r2SCAN meta-GGA gives Ce3AlCrS7 in P6_3 a Vzz(Al) of -0.37 ×10²¹ V/m², an EFG asymmetry parameter η at the Al site of 0.00, a magnitude of the Al quadrupole coupling constant of 1.33 MHz, a highest Al NQR frequency of 0.398 MHz, a Vzz(Cr) of 0.58 ×10²¹ V/m² and an EFG asymmetry parameter η at the Cr site of 0.00.
r2SCAN meta-GGA predicts that Sc4Ir3Zn in I4/mmm has an optical dielectric constant (real part, 633 nm) of -5.9 and an ε″(633 nm) of 11.
r²SCAN+U predicts that La2MgMoO6 in P2_1/c has a net spin moment of 0.00 μ_B/atom.
r2SCAN meta-GGA predicts that AgZn14Ga in Amm2 has a N_4d(EF) of Ag in states/(eV·Ag atom) of 0.042, a N_3d(EF) of Zn in states/(eV·Zn atom) of 0.005, a N_4s(EF) of Ga in states/(eV·Ga atom) of 0.051 and a N_4p(EF) of Ga in states/(eV·Ga atom) of 0.35.
r²SCAN+rVV10 gives Hg2AuInS4 in I-42m a shortest In–S distance of 2.48 Å, a shortest Au–S distance of 2.49 Å and a shortest Hg–S distance of 2.56 Å.
r²SCAN shifted to the HSE06 gap predicts that TlZrS2F in P2_1/m has a theoretical E_onset − Eg of 0.43 eV, a lowest photon energy with direct absorption coefficient α_dir ≥ 10 μm⁻¹ of 2.81 eV, an α_dir(589 nm) of 0.21 per μm and a photovoltaic efficiency limit of a 0.5 μm film from direct optical transitions of 13.8 %.
r2SCAN meta-GGA predicts that Au4Zn5 in I4/mmm has a DOS at EF with SOC of 0.24 per eV per atom.
r2SCAN meta-GGA gives Ti4Mo3Ni in Pmmm a N_3d(EF) of Ti in states/(eV·Ti atom) of 0.91, a N_4d(EF) of Mo in states/(eV·Mo atom) of 1.12 and a N_3d(EF) of Ni in states/(eV·Ni atom) of 0.37.
r2SCAN meta-GGA gives Y3Pt8Ag in R3m an interband imaginary permittivity ε″ at 3 eV of 12 and an interband imaginary permittivity ε″ at 5 eV of 6.7.
r²SCAN+rVV10 predicts that C8H14ClNO in P2_1 has an average atomic basin volume of carbon from Bader analysis of 10.4 Å³, an average atomic basin volume of hydrogen from Bader analysis of 5.1 Å³, an average atomic basin volume of oxygen from Bader analysis of 19.9 Å³, an average atomic basin volume of nitrogen from Bader analysis of 13.8 Å³ and an average atomic basin volume of chlorine from Bader analysis of 34.3 Å³.
r2SCAN meta-GGA predicts that Ba2AuGa3 in Fmmm has an optical dielectric constant (real part, 633 nm) of -5.3 and an ε″(633 nm) of 10.
r2SCAN meta-GGA predicts that In3Sn4Bi in Pmn2_1 has a volume of 28.6 A^3/atom.
r2SCAN meta-GGA gives SrGe(PO4)2 in C2/m an elastic modulus c44 of 59.9 GPa, an elastic modulus c55 of 50.2 GPa, an elastic modulus c66 of 68.4 GPa, an elastic modulus c15 of -22.5 GPa, an elastic modulus c25 of -17.6 GPa and an elastic modulus c35 of -14.8 GPa.
r2SCAN meta-GGA predicts that Mg7ZnIn12 in P-1 has a shortest Mg–Zn distance of 2.74 Å and a shortest Mg–In distance of 3.01 Å.
r2SCAN meta-GGA predicts that YNiIn2 in Cmcm has a ratio of absorption cross-section to particle volume for a small sphere suspended in water at wavelengths of 400 to 700 nm of 16 μm²/μm³ and a ratio of absorption cross-section to particle volume for a small sphere suspended in water at wavelengths of 700 to 1350 nm of 5.3 μm²/μm³.
r2SCAN meta-GGA gives RbKPb2F6 in Amm2 a density of states effective mass for electrons of 0.70 m₀, a NC (300 K) of 1.5e+19 cm⁻³, a ΔE to next CB of 0.63 eV, a mh* of 0.96 m₀, a hole DOS mass mdh of 0.94 m₀ and a Nv at 300 K of 2.3e+19 cm⁻³.
r2SCAN meta-GGA predicts that Sc4Co3Pt in R-3m has a net spin moment of 0.17 μ_B/atom.
r²SCAN+rVV10 predicts that C20H20F6O4PS12 in P-1 has a wavelength at the reflectance minimum of 660 nm and a dip reflectivity R_dip of 8 %.
r2SCAN meta-GGA gives Cs3RbK2As2 in P3m1 an electronic band gap at the r2SCAN level without SOC of 0.41 eV.
r²SCAN+U predicts that Na2Co(SO4)2·4H2O in P21/c has an E_hull of 0.0 meV atom⁻¹ and a density ρ of 2.50 g cm⁻³.
r2SCAN meta-GGA gives auricupride (Cu3Au) an interband imaginary permittivity ε″ at 3 eV of 7.2 and an interband imaginary permittivity ε″ at 5 eV of 5.1.
r2SCAN meta-GGA gives Hf2TaN4 in Fd-3m a theoretical Eg (with SOC) of 0.00 eV.
r²SCAN+U+rVV10 predicts that FeF3 in C2/m has a net spin moment of 0.00 μ_B/atom.
r²SCAN shifted to the HSE06 gap gives CuPdSbS3 in P2_12_12_1 a refractive index extrapolated to infinite wavelength of 3.68, a clamped-ion dielectric permittivity ε(∞) of 13.6, a real part of the complex refractive index at 589 nm of 4.40, a birefringence in the long-wavelength limit of 0.488, an optical birefringence at 589 nm of 1.317 and a lowest photon energy with direct absorption coefficient α_dir ≥ 1 μm⁻¹ of 1.54 eV.